Computed values

ordered SnSe0.5S1.5 (space group R-3m, rhombohedral) was studied in PBE, where its mass density equals 4.499 g/cm³, its mean NN distance equals 2.629 Å, its lattice constant a equals 7.615 Å, its lattice parameter c equals 18.19 Å, its average bond length from S to its 3 closest atoms equals 2.611 Å and its average bond length from Se to its 3 closest atoms equals 2.729 Å.

A neutral cadmium vacancy defect (v_Cd) (site 2 of 2) in Cd2HgZn2S5 (space group R3m, rhombohedral) (30-atom cell, from the pure elements) was studied in r2SCAN, where its formation energy E_f equals 4.0 eV.

TaAl(110) surface (space group P4/mmm, tetragonal) (11.9 Å film) was studied in PBE, where its E_vac − EF equals 4.1 eV.

Zr2SnGeO8 (space group I-42m) was studied in PBEsol, where its heat of formation equals -2.6 eV/atom.

Al substituting for Sn in GaSn (space group I-4m2) (1 in 16) was studied in PBE, where its substitution energy E_sub equals 0.3 eV.

Pt2Co3Ni3 (space group C2/m) was studied in PBEsol, where its density of states within about 0.4 eV of the Fermi energy equals 1.262 states/eV per atom, its spin polarisation near the Fermi level equals -64.67 %, its largest local magnetic moment (spin contribution) equals 1.735 Bohr magnetons and its mixing energy relative to PtNi3 and PtCo3 in the Cmmm structure equals 0.970 meV per atom.

A calcium atom occupying a barium lattice site (Ca_Ba) in BaPbSSe (space group R3m, rhombohedral) (1 in 7) was studied in MACE-MPA-0 (machine-learned potential), where its substitution energy E_sub equals 0.1 eV.

Within r2SCAN+rVV10, a sheet of MoS2 (molybdenum disulfide) is found to have an ionization potential of 6.1 eV.

Within PBE+D3, ordered Si0.5Sn0.5(010) surface (space group Imm2, orthorhombic) (6.3 Å film, hydrogen-capped) is found to have an electron affinity (EA) of 3.7 eV.

EuZn2PAs(11-20) surface (space group P3m1, trigonal) (8.2 Å film) was studied in PBEsol, where its mean NN distance equals 2.500 Å, its distance between the top and bottom atomic planes of the slab equals 6.562 Å and its minimum interatomic distance equals 2.349 Å.

K2TaNbO6 (space group Fm-3m) was studied in LDA, where its heat of formation equals -3.0 eV/atom.

Within PBE, NiCu5(110) surface (space group P4/mmm, tetragonal) (7.1 Å film) is found to have an E_vac − EF of 4.7 eV.